crystal & space group & system & theory & remark & result \\
\hline
monoclinic BiPtY4 & P21/m & - & r2SCAN meta-GGA & - & distance to the convex hull 64 meV atom⁻¹; cohesive energy (E_coh) 4.91 eV per atom; DOS(EF) 0.44 per eV per atom; unrenormalized Sommerfeld coefficient γ0 6.24 mJ/(mol K²); ρ 7.40 g/cc; DFT+SOC formation energy -0.826 eV per atom \\
tetragonal AuLaSb2 & P4/nmm & - & HSE06+D3 & - & G_iso 45.7 GPa; Young's modulus (isotropic average) 116 GPa; Poisson coefficient ν in the isotropic approximation 0.272; C11 151 GPa; C12 66.0 GPa; C13 57.4 GPa \\
orthorhombic Sc2TeSe2 & Immm & Mn dopant on a Sc site (Mn_Sc), in the growth that favours it most & r2SCAN+rVV10 with HSE06 band edges & - & defect formation energy E^f for a mid-gap Fermi level 0.55 eV \\
Y2Fe2B2CN & P4mm & - & r2SCAN with spin–orbit coupling & - & magnetocrystalline anisotropy coefficient -0.66 MJ/m³; magnetic anisotropy ΔE -0.20 meV per magnetic atom \\
α-quartz GeO2 & P3121 & defect pair of a P dopant on a Ge site and interstitial H (P_Ge–H_i) & PBE0 & the host may rearrange around P_Ge–H_i(0) & trap level Et − Ev (2+/0) 4.33 eV \\
monoclinic In2AuPd6 & C2/m & 197Au nuclear gamma resonance (NGR) spectrum & r2SCAN meta-GGA & - & quadrupole splitting ΔEQ of Au -0.27 mm/s; electric field gradient Vzz at Au -2.36 ×10²¹ V/m²; EFG asymmetry parameter η at the Au site 0.65 \\
tetragonal In2AgPt2 & P4/mbm & - & r2SCAN meta-GGA & - & electric field gradient Vzz at Pt -7.94 ×10²¹ V/m²; EFG asymmetry parameter η at the Pt site 0.31 \\
orthorhombic SnBa2 & Pnma & electron transport & HSE06 with spin–orbit coupling & - & peak thermoelectric power factor per relaxation time at 600 K 12 ×10¹⁰ W/(m K² s); peak thermoelectric power factor per relaxation time at 900 K 21 ×10¹⁰ W/(m K² s) \\
monoclinic Ir2NaRb3O8 & C2/m & - & r2SCAN meta-GGA & - & magnitude of the Ir quadrupole coupling constant 233 MHz; highest pure quadrupole resonance frequency of iridium 125 MHz \\
BaAu2SnS4 & C2221 & holes & r2SCAN with spin–orbit coupling & The undoped crystal's own electrons and holes change the coefficient by 10 μV/K or more up to 10¹⁸ per cm³ at 900 K, and the second set's often at heavier doping and lower temperature too. Those values hang on the gap, and on giving electrons and holes the same relaxation time. r2SCAN usually makes a gap too narrow. HSE06 gives these bands a gap of 1.40 eV & Seebeck coefficient α for a doping density of 1e+21/cm³ at 300 K 18 uV/K \\
bilayer with PdSe2 on top of PtSe2 & - & - & r2SCAN+rVV10 & - & interface dipole potential step -0.047 eV \\
tetragonal IrZrSr2O6 & I4/m & - & r2SCAN meta-GGA & - & unsigned on-site spin magnetic moment (Ir, w/ SOC) 0.03 μ_B; net spin moment μS from a spin-orbit calculation 0.07 μB per formula unit \\
monoclinic Zn5Au & Cm & 197Au nuclear gamma resonance (NGR) spectrum & r2SCAN meta-GGA & - & quadrupole splitting ΔEQ of Au 0.58 mm/s; electric field gradient Vzz at Au 5.33 ×10²¹ V/m²; EFG asymmetry parameter η at the Au site 0.39 \\
MgSn2O5 & Cmcm & Sn on Mg's site, in the growth that favours it most & r2SCAN with HSE06 band edges & further charges may be stable & defect formation energy E^f for a mid-gap Fermi level -1.72 eV \\
tetragonal Zn3IrSr & P4/nmm & 193Ir nuclear gamma resonance (NGR) spectrum & r2SCAN meta-GGA & - & quadrupole splitting ΔEQ of Ir -1.76 mm/s; electric field gradient Vzz at Ir -11.4 ×10²¹ V/m²; EFG asymmetry parameter η at the Ir site 0.00 \\
tetragonal IrNi15Ge4 & P4/mmm & 193Ir nuclear gamma resonance (NGR) spectrum & r2SCAN meta-GGA & - & quadrupole splitting ΔEQ of Ir -0.85 mm/s; electric field gradient Vzz at Ir -5.48 ×10²¹ V/m²; EFG asymmetry parameter η at the Ir site 0.00 \\